At the PBE0@PBE level, the (11-20) facet of wurtzite GaAs in P63mc (6.1 Å thick layer) shows an IP of 6.08 eV. As measured, GaAs (F-43m) has an ionisation energy of 5.4 eV (clean surface prepared in UHV, approximate).

According to PBE+D3(BJ), a sheet of InGaSSe in R3m (2 layers) has an IP of 5.84 eV.

At the PBEsol level, the (0001) facet of CoNi2 in P-3m1 (12.0 Å thick layer) shows a surface energy σ of 2.20 J m⁻².

At the SevenNet-0 (machine-learned potential) level, the (110) facet of B2 MgY (10.8 Å thick layer) shows a surface energy σ of 0.62 J m⁻².